Relaxed structures from a DFT study of interstitial H near the interface of amorphous HfO2 on monolayer MoS2

They can include metastable forms and reference structures, such as a clean host or a free molecule. Learned potentials proposed many of the starting structures, and made any amorphous part.

A periodic cell (H17Hf92Mo32O192S64, charge -1), relaxed in HSE06+D3(BJ):
397
Lattice="12.6898 10.9897 0 -12.6898 10.9897 0 0 0 19.6023" pbc="T T T"
S -0.482 4.007 1.548
S -5.247 6.777 1.543
S -2.072 6.756 1.514
S 1.101 6.766 1.517
S 4.254 6.775 1.541
S 7.446 6.778 1.526
S -9.998 9.526 1.539
S -0.483 9.524 1.495
S 2.691 9.524 1.522
S -8.43 12.258 1.541
S -5.25 12.258 1.521
S -2.072 12.263 1.54
S 1.101 12.257 1.528
S 4.27 12.26 1.537
S -6.841 15.006 1.52
S -3.644 15.006 1.532
S -0.482 15.001 1.527
S 2.679 14.998 1.543
S 5.86 15.004 1.535
S -2.068 17.759 1.527
S 1.105 17.759 1.522
S 4.261 17.765 1.547
S -0.481 20.527 1.535
S 1.095 1.267 1.562
S -3.644 4.012 1.558
S 2.67 4.005 1.551
S -6.838 9.51 1.566
S -3.693 9.513 1.551
S 5.855 9.521 1.557
S 9.017 9.558 1.586
S 7.453 12.264 1.553
S 10.625 12.27 1.597
Mo -2.066 8.598 3.031
Mo -2.062 3.121 3.111
Mo 1.099 3.099 3.101
Mo 2.682 5.849 3.067
Mo -3.662 5.857 3.069
Mo -0.479 5.856 3.061
Mo 5.857 5.852 3.055
Mo -8.424 8.601 3.088
Mo -5.265 8.59 3.102
Mo 1.1 8.599 3.05
Mo 4.265 8.603 3.076
Mo 7.431 8.595 3.081
Mo -10.007 11.348 3.094
Mo -6.837 11.347 3.077
Mo -3.666 11.348 3.064
Mo -0.484 11.336 3.06
Mo 2.68 11.346 3.074
Mo 5.853 11.35 3.086
Mo 12.214 11.34 3.11
Mo 9.022 11.363 3.119
Mo -8.418 14.092 3.073
Mo -5.247 14.097 3.052
Mo -2.066 14.103 3.082
Mo 1.097 14.085 3.077
Mo 4.271 14.09 3.073
Mo 7.443 14.098 3.081
Mo -3.662 16.845 3.06
Mo -0.478 16.841 3.058
Mo 2.684 16.835 3.067
Mo 5.857 16.838 3.07
Mo -2.061 19.59 3.067
Mo 1.103 19.585 3.063
S 1.104 1.265 4.639
S -3.667 4.042 4.625
S 2.702 4.027 4.618
S -0.472 4.055 4.626
S -5.25 6.756 4.615
S -2.071 6.78 4.585
S 1.107 6.774 4.597
S 4.275 6.762 4.598
S 7.439 6.759 4.598
S -10.012 9.505 4.62
S -6.844 9.522 4.636
S -3.648 9.496 4.577
S -0.482 9.496 4.569
S 2.674 9.51 4.604
S 5.848 9.512 4.626
S 9.028 9.485 4.597
S 1.087 12.247 4.605
S -8.413 12.267 4.619
S -5.251 12.273 4.602
S -2.077 12.259 4.606
S 4.263 12.262 4.615
S 7.42 12.278 4.637
S 10.619 12.273 4.648
S -6.825 15.015 4.592
S -3.668 15.018 4.601
S -0.477 15.027 4.605
S 2.691 15.007 4.61
S 5.852 15.014 4.607
S 4.27 17.747 4.606
S -2.073 17.751 4.591
S 1.108 17.751 4.601
S -0.471 20.476 4.601
H -3.671 10.134 6.668
H 9.011 10.104 6.675
H -1.417 7.439 6.936
H -1.413 18.443 6.957
H -3.675 3.396 7.125
H -3.679 14.411 7.136
O -0.775 10.688 7.245
O -10.205 13.042 7.216
O 2.476 13.019 7.192
O -0.629 2.575 7.337
O -0.55 7.53 7.339
O 11.925 10.681 7.26
O -3.517 10.794 7.348
O -0.622 13.576 7.316
O -0.539 18.527 7.348
O 9.177 10.765 7.352
Hf -1.955 12.197 7.529
Hf 10.73 12.182 7.532
H -6.386 16.432 7.46
H 6.319 16.437 7.481
O 1.601 4.781 7.616
O -5.959 6.317 7.591
O 6.739 6.303 7.565
O 1.62 15.78 7.606
O 3.634 6.633 7.656
O 3.653 17.646 7.661
O -8.369 9.836 7.827
O 4.309 9.82 7.81
O -7.35 14.9 7.816
O 5.345 14.894 7.805
O 1.905 9.807 7.946
O -3.737 13.826 7.904
O 8.955 13.798 7.892
O -10.771 9.812 7.965
O 5.182 12.094 8.246
Hf 1.04 2.873 8.331
Hf 3.601 4.743 8.298
O -1.674 5.027 8.327
Hf -9.584 11.539 8.32
Hf 3.099 11.528 8.303
O -7.504 12.116 8.264
Hf 1.052 13.868 8.307
Hf 3.618 15.754 8.294
O -1.661 16.012 8.337
Hf -0.034 9.306 8.382
Hf -0.016 20.296 8.402
O -5.116 9.022 8.483
O 7.574 8.989 8.488
Hf 0.105 5.844 8.56
Hf -9.424 8.267 8.639
Hf 3.244 8.256 8.613
Hf 0.116 16.834 8.555
Hf -6.08 13.61 8.671
Hf 6.603 13.592 8.653
Hf 5.984 10.227 8.835
Hf -6.699 10.258 8.853
O 1.281 7.553 9.041
O 1.3 18.538 9.047
O -5.171 11.694 9.248
O 7.509 11.664 9.244
O 1.082 1.141 9.306
Hf -5.465 7.102 9.275
Hf 7.227 7.056 9.267
O 1.061 12.145 9.294
O -3.575 6.441 9.443
O -1.969 8.859 9.396
Hf -3.567 10.084 9.402
Hf 9.12 10.058 9.402
O -2.206 11.729 9.432
O 10.475 11.708 9.432
O -3.56 17.433 9.438
O -1.96 19.844 9.407
O 2.967 3.225 9.592
Hf -3.054 4.417 9.602
O -7.372 8.129 9.583
O 5.308 8.104 9.553
O 2.981 14.22 9.566
O -5.181 15.401 9.576
Hf -3.051 15.405 9.611
O 7.517 15.358 9.563
O 0.549 4.275 9.867
O 0.575 15.267 9.862
O 3.74 5.538 10.185
O 3.76 16.537 10.181
O 0.439 9.746 10.331
O -9.485 11.177 10.324
O 3.17 11.182 10.307
O -0.46 17.552 10.443
O 0.469 20.72 10.353
O -0.462 6.569 10.452
O 5.974 13.532 10.52
O -6.704 13.551 10.537
O -1.568 3.201 10.588
O -1.551 14.195 10.586
O 3.06 8.309 10.723
O -4.215 8.559 10.846
O -6.861 10.606 10.787
O 5.793 10.577 10.764
O 3.078 19.283 10.751
Hf -2.447 7.364 10.937
O 8.477 8.543 10.856
Hf -2.44 18.35 10.945
O 8.578 13.62 11.03
O -4.1 13.658 11.025
O -6.172 6.232 11.071
O 6.501 6.24 11.084
Hf 0.882 7.993 11.164
Hf -11.481 11.523 11.193
Hf 1.172 11.539 11.18
Hf 0.898 18.954 11.171
Hf -8.044 7.002 11.301
Hf 4.63 7.012 11.264
O -3.779 10.949 11.309
O 8.904 10.928 11.312
Hf -2.346 12.568 11.331
Hf 10.337 12.555 11.318
O -2.398 5.356 11.364
Hf -5.543 12.082 11.439
Hf 7.127 12.052 11.412
O -2.392 16.344 11.375
Hf 3.006 3.99 11.477
Hf 3.01 14.979 11.454
Hf -0.461 4.682 11.631
Hf -5.806 15.17 11.576
Hf 6.885 15.151 11.552
Hf -0.443 15.679 11.619
Hf 4.043 10.224 11.848
Hf -8.597 10.23 11.876
O 1.573 16.402 11.947
O 1.542 5.383 11.965
O 1.846 2.302 12.104
O -1.025 8.291 12.124
O 1.842 13.297 12.084
O -1.016 19.275 12.116
O -0.603 0.775 12.19
O -0.619 11.775 12.212
O -7.752 15.216 12.314
O 4.944 15.242 12.292
O -7.415 8.627 12.481
O 5.2 8.617 12.486
O 2.072 10.247 12.462
O -10.563 10.26 12.485
Hf -4.387 9.317 12.765
Hf 8.319 9.317 12.762
O -4.452 4.676 13.024
O -3.364 7.413 12.978
O 1.548 7.889 13.008
O 4.566 11.659 13.015
O 6.901 13.419 13.037
O -3.364 18.41 13.001
O 1.57 18.887 13.009
O 3.785 6.529 13.093
O -8.076 11.645 13.064
O -5.765 13.448 13.052
O -4.465 15.716 13.058
O -5.502 10.903 13.183
O 7.151 10.873 13.153
O 3.831 17.56 13.153
O -2.86 12.706 13.306
O 9.861 12.68 13.298
O -0.313 14.593 13.343
O -0.334 3.588 13.361
O 10.005 9.843 13.54
O -2.707 9.854 13.54
O -0.455 6.162 13.641
O -0.434 17.166 13.607
O 2.832 4.033 13.695
O 2.856 15.023 13.668
Hf 1.81 6.081 13.966
Hf 1.87 17.077 13.964
Hf 1.372 2.606 14.14
Hf -1.602 7.971 14.062
Hf 11.243 11.354 14.137
Hf 1.382 13.596 14.124
Hf -1.563 18.951 14.063
O -6.605 5.981 14.191
O 6.067 5.981 14.201
Hf -1.508 11.39 14.185
Hf 5.006 7.732 14.31
Hf -7.558 7.791 14.343
Hf 8.593 14.006 14.274
Hf -4.094 14.068 14.302
Hf -4.575 6.294 14.388
O -5.431 8.332 14.38
O 7.205 8.344 14.37
Hf 1.616 9.473 14.365
Hf 5.935 11.918 14.407
Hf 4.704 15.487 14.446
Hf -4.583 17.326 14.423
Hf 1.69 20.45 14.376
Hf 4.684 4.495 14.453
O -0.413 9.623 14.548
Hf -6.707 11.918 14.465
O -0.348 20.598 14.509
O -10.921 11.542 14.664
O 1.771 11.537 14.659
O -9.026 9.149 14.826
O 3.568 9.112 14.817
O -2.637 6.174 15.113
O 4.852 13.516 15.133
Hf -1.037 15.815 15.129
O -2.628 17.204 15.131
Hf -1.071 4.788 15.165
O -7.831 13.525 15.153
O -0.187 1.762 15.338
O 0.987 4.57 15.315
O 1.356 7.554 15.35
O -0.176 12.769 15.314
O 1.018 15.572 15.282
O 1.481 18.544 15.344
O -2.448 3.276 15.445
O 3.48 5.903 15.434
O -2.416 14.329 15.4
O -4.831 4.521 15.489
O 7.594 12.744 15.515
O 3.507 16.82 15.484
O 5.717 10.347 15.626
O -5.1 12.843 15.554
O -4.815 15.587 15.552
O -6.849 10.346 15.684
O 10.252 11.523 15.814
O -2.732 8.696 15.872
O -2.446 11.591 15.879
O -2.589 19.713 15.894
O 2.316 2.604 16.102
O 2.332 13.598 16.083
O 5.238 7.833 16.339
O -0.595 17.584 16.338
O -0.672 6.522 16.428
O -4.782 6.915 16.448
O -7.328 7.862 16.363
O 7.911 7.06 16.513
Hf 7.027 8.957 16.513
Hf -5.476 8.943 16.643
O -10.949 9.686 16.624
O 1.659 9.696 16.623
O 5.354 15.508 16.594
O -7.384 15.573 16.583
Hf -11.33 11.715 16.705
Hf 1.317 11.741 16.703
Hf -8.684 9.534 16.841
Hf 3.882 9.528 16.825
Hf -1.4 2.078 17.023
Hf -1.404 13.153 17.03
O -0.802 4.066 17.146
Hf -2.494 7.111 17.099
Hf 4.29 13.442 17.09
Hf -8.395 13.463 17.108
O -0.763 15.14 17.113
Hf -2.382 18.118 17.116
Hf 0.85 7.728 17.224
O 8.15 10.439 17.209
Hf 0.951 18.731 17.222
Hf 1.273 3.984 17.284
Hf -5.415 5.052 17.316
O -4.499 10.61 17.283
O -9.284 11.539 17.288
O 3.368 11.534 17.296
Hf 1.305 15.002 17.257
Hf 3.824 6.015 17.427
Hf -2.317 10.174 17.434
Hf 10.371 10.172 17.365
O 12.158 11.116 17.406
O -0.558 11.184 17.44
Hf -5.477 16.15 17.352
Hf 7.812 12.495 17.481
Hf -4.88 12.636 17.532
Hf 3.888 16.973 17.453
O 1.666 5.931 17.824
O 3.064 7.937 17.786
O 1.729 16.924 17.847
O 3.173 18.917 17.781
O -1.041 8.45 17.906
O 5.859 12.526 17.887
O -6.857 12.557 17.918
O -0.874 19.431 17.935
O 0.612 2.212 18.003
O 3.293 4.024 18.037
O 0.63 13.259 17.994
O 3.326 14.987 18.04
O -6.942 9.515 18.142
O 5.635 9.5 18.102
O 7.869 14.376 18.098
O -3.437 16.616 18.145
O -3.445 5.589 18.181
O -3.819 8.412 18.206
O 9.808 12.248 18.176
O -2.945 12.758 18.167
O -5.073 14.521 18.231
O 9.327 8.528 18.417
H 5.812 10.385 18.448
H -3.05 4.794 18.544
O -6.938 6.072 18.515
O 5.665 6.186 18.514
H -6.766 10.412 18.458
H -3.08 15.809 18.522
H 5.814 7.014 18.977
H -6.741 6.823 19.08
H -3.826 8.737 19.112
H 9.584 8.344 19.322
H -2.454 10.379 19.339
